DFT results

Formula & Symmetry & Case & Theory & Result \\
\hline
TiV$_{2}$C$_{2}$ & No. 166 & - & DFT (PBEsol) & enthalpy of formation -0.70 eV per atom \\
YbAgBi & No. 186 & (11$\bar{2}$0) facet, film 9.6 angstroms in thickness & DFT (PBEsol) & vacuum work function 3.55 eV \\
Sc$_{4}$SiS$_{3}$ & No. 139 & Te substituting for S (site 1 of 2), 1 of 12 replaced & DFT (PBEsol) & N(E) within ~0.4 eV of E$_{F}$ 0.376 states/eV per atom \\
TiO & P-62m & Pd substituting for Ti (6-fold site), 1 in 18 & hybrid DFT (HSE06) & N(E) within ~0.4 eV of E$_{F}$ 0.192 states/eV per atom \\
Ta4Pt5Zn & P4/mmm & (101) surface, 11.1 Å film & DFT (r2SCAN) & calculated bandgap energy 0.00 eV \\
AgCuNiSn & No. 40 & (010) facet, film 8.9 angstroms in thickness & DFT-LDA & vacuum work function 4.66 eV \\
CmCl$_{3}$ & No. 176 & - & DFT (PBEsol) & length of lattice vector a 7.321 Å; lattice constant c 4.114 Å; density ρ 6.146 g cm⁻³; mean nearest-neighbour (NN) spacing 2.823 Å; mean Cm bond length over the 9 nearest neighbours 2.845 Å \\
Sn3S4Te2 & C2/m & - & rVV10 & average distance between Sn and its 5 nearest neighbours 2.725 Å \\
Sr$_{3}$Ni$_{4}$Cu$_{4}$ & No. 121 & Co substituting for Cu, 1 of 12 replaced & HISS & N(E) within ~0.4 eV of E$_{F}$ 0.199 states/eV per atom; spin polarisation in the vicinity of the Fermi level -6.34 %; total spin moment per cell 2.043 μ_B; largest local magnetic moment (spin contribution) 1.881 μ_B \\
La$_{2}$Cu$_{2}$O$_{5}$ & No. 55 & Au substituting for Cu, 1 of 8 replaced & DFT (r2SCAN) & substitutional energy 2.25 eV \\
CaCu$_{4}$In$_{8}$ & No. 12 & neutral In monovacancy (site 4 of 4), 26-atom supercell, referenced to the pure elements & PET-OMat-S (machine-learned potential) & formation enthalpy -0.05 eV \\
MgLaNiAl & No. 36 & (110) facet, film 7.9 angstroms in thickness & HISS+SOC & vacuum work function 4.08 eV \\
Sc8Se7N & I4/mmm & far pair & DFT (r2SCAN) & N(E) within ~0.4 eV of E$_{F}$ 0.545 states/eV per atom \\
ordered Ga$_{0.75}$Al$_{0.25}$N & No. 121 & neutral Ga monovacancy (site 2 of 2), 32-atom supercell, referenced to the pure elements & DFT (r2SCAN) & formation enthalpy 7.44 eV \\
V$_{8}$Au & No. 139 & (101) facet, film 11.6 angstroms in thickness & hybrid DFT (HSE06) & N(E) within ~0.2 eV of E$_{F}$ 0.778 states/eV per atom \\
Ge3BiGaTe6 & Cm & neutral Te vacancy (site 2 of 6), 33-atom cell & hybrid DFT (HSE06) & N(E) within ~0.4 eV of E$_{F}$ 0.259 states/eV per atom \\